Computed values

When Br$_2$Li$_4$O in #139 ((110) in-plane biaxial strain of -1%) is calculated with PBEsol, the volume is 14 Å³ per atom.
We ran LDA on V3NiS6 in R-3 and found that its net moment is 0.3 μB per atom.
When CdCoF$_5$ in #71 (antiferromagnetic order between adjacent (110) planes) is calculated with N12, the largest spin moment on one atom is 2.947 μB and the energy relative to the ferromagnetic start is -24.70 meV per Co atom.
When Fe4CoPb2 in R-3m is calculated with r²SCAN, the density of states within about 0.2 eV of the Fermi level is 0.439 states/eV per atom, the spin polarisation near the Fermi level is -30.85 % and the largest spin moment on one atom is 2.783 μB.
We ran mBJ+SOC on AlInS$_2$ in #122 and found that its theoretical band gap is 2.1 eV.
When Lu$_2$N$_4$NbO$_2$Ta in #6 is calculated with PBEsol, the lowest optical phonon at the zone centre (negative if imaginary) is 62.84 cm⁻¹, the mean electronic relative permittivity is 7.803 and the long-wavelength refractive index (mean over directions) is 2.793.
We ran rev-vdW-DF2 on manganese ditelluride in #64 ((001) in-plane biaxial strain of +1.6%) and found that its longest distance from Mn to its first shell of neighbours is 2.679 Å and its strain normal to the (001) plane is -1.886 %.
We ran PBEsol on IrLiSnTi in #216 and found that its lowest optical phonon at the zone centre (negative if imaginary) is 172.5 cm⁻¹, its mean electronic relative permittivity is 19.56, its long-wavelength refractive index (mean over directions) is 4.422 and its birefringence (extraordinary less ordinary index) is 0.000.
We ran r2SCANh on AuF$_5$Mg in #2 and found that its theoretical smallest direct gap is 3.819 eV.
We ran optB88-vdW on MoPtSi in #65 (remark: doubtful: it includes the strain energy of another functional's geometry) and found that its energy of formation is -0.1 eV per atom.
When MoS$_2$Se$_2$Sn in #12 is calculated with r²SCAN (remark: doubtful: it includes the strain energy of another functional's geometry), the energy of formation is -0.4 eV per atom.
When MoO$_6$Pb$_3$ in #12 ((001) in-plane biaxial strain of -3%) is calculated with PBEsol, the hole mass (harmonic mean over directions) is 0.557 m_e, the median energy of the optical transitions is 3.977 eV, the energy relative to the unstrained cell is 10.85 meV/atom and the mean in-plane stress, positive in tension is -3.852 GPa.
We ran HSE06 on BaK$_2$MnO$_8$V$_2$ in #164 ((11$\bar{2}$0) in-plane biaxial strain of +2%) and found that its largest spin moment on one atom is 4.557 μB.
We ran PET-MAD-S 1.6 (machine-learned potential) on KBaP in F-43m and found that its volume is 37 Å³ per atom.
We ran r²SCAN on Mn$_2$Si$_2$Th in #139 (↑↑↓ spin order) (remark: doubtful) and found that its energy relative to the parallel start is 1.563 meV per Mn atom.
When C$_{10}$H$_6$Br$_2$CuI$_4$N$_2$ in #2 is calculated with HSE06+D3(BJ), the net moment is 0.0 μB per atom.